{"formula": "phosphorus impurity at the CSL Σ3 (112)[1-10] symmetric tilt boundary in face-centred cubic copper", "case": "area per solute atom of 0.63 nm²", "xc": "r2SCAN", "remark": "not checked against measurements", "free-surface segregation energy from a substitutional site in bulk Cu (negative if bound) (solute left where the cleavage finds it) [eV]": -0.92}